Calculated properties

| Formula | Space group | System | Functional | WF [eV] |
|---|---|---|---|---|
| Ca3Ag4In2 | C2/m | (20-1) surface, ending in CaAg over Ag | r²SCAN | 2.81 |
| B2 MgAg | Pm-3m | (111) surface, ending in Ag over Mg | r²SCAN | 3.91 |
| (001) CoRh2Se4 surface | C2/m, No. 12 | outermost layer Rh, subsurface Se | r²SCAN | 4.98 |
| (101) Mn8N surface | I4/mmm, No. 139 | outermost layer N, subsurface 3 Mn | r²SCAN | 4.02 |